Simulation summary

| crystal | symmetry | system | functional | remark | result |
|---|---|---|---|---|---|
| SnSi2O6 | C222 | - | LDA | - | atomic volume 15.9 Å3/atom |
| GeSi2O6 | C222 | +2% biaxial strain in the (100) plane | HSE06@PBE | - | theoretical energy gap 6.13 eV |
| YGa2 | P6/mmm | - | PBEsol | - | elastic constant C44 62.94 GPa; VRH Poisson's ratio 0.209; longitudinal sound velocity vl (polycrystalline) 5.047 km s⁻¹; polycrystalline shear wave velocity 3.061 km s⁻¹; θD from the mean sound velocity 369.8 K |
| Ta3Ru2 | P4/mmm | at 3 GPa | PBE | - | density of states within about 0.2 eV of the Fermi energy 0.937 states/eV per atom |
| HfNbAlC | P-6m2 | P-6m2 order with 0% unlike pairs | PBE | - | atomic volume 15.7 Å3/atom |
| Ca4In2Mn2O11 | P4/mmm | - | PBE | not the ground state | atomic volume 12.6 Å3/atom |
| GaAl2As3 | P-3m1 | - | PET-OMat-S (machine-learned potential) | - | formation energy per atom -0.13 eV per atom |
| Cu2GaAlO4 | P-3m1 | +2% uniaxial strain along [0001] | PET-MAD-S 1.6+D3(BJ) (machine-learned potential) | - | strain energy per atom 6.395 meV per atom; applied uniaxial stress (σ > 0 for tension) 9.938 GPa |
| Zn2Al3 | C2/m | -1% biaxial strain in the (100) plane | PBEsol | - | maximum distance from Al to its first-shell neighbors 2.836 Å; out-of-plane strain ε⊥ for the (100) orientation 1.168 % |
| WHf3O8 | C2/m | on the lattice of WTi3O8 | r2SCAN | - | mean nearest-neighbor separation 1.977 Å; mean distance between the hafnium site and the 6 closest atoms 2.016 Å |
| Zr5AuSn3 | P63/mcm | - | r2SCAN+rVV10 | - | density of states within about 0.4 eV of the Fermi energy 0.725 states/eV per atom |
| Sn2SSe | P4/mmm | - | r2SCAN | - | density 5.572 g/cc; mean nearest-neighbor separation 2.959 Å; cell length a 4.189 Å; cell length c 5.918 Å; mean distance between the tin site and the 6 closest atoms 2.961 Å |
| TaSn | P63/mmc | - | MACE-MPA-0 (machine-learned potential) | without LO-TO splitting | ω_max(Γ) 184 cm^-1 |
| TaWMo2Se8 | Pmm2 | +2.25% biaxial strain in the (010) plane | r2SCAN+D3(BJ) | - | atomic volume 21.6 Å3/atom |
| MgCdHgSe3 | P3m1 | - | r2SCAN | - | hole effective mass (harmonic mean over directions) 0.198 m_e; G_VRH 15.30 GPa; isotropic Young's modulus in the Voigt–Reuss–Hill (VRH) scheme 41.66 GPa; elastic constant C11 76.27 GPa; elastic constant C12 40.34 GPa |
| 4H-Ge | - | +2.25% biaxial strain in the (0001) plane | PBE0 | doubtful: the step to a band edge, which was taken from another method's bands, may not hold here | theoretical energy gap 0.35 eV |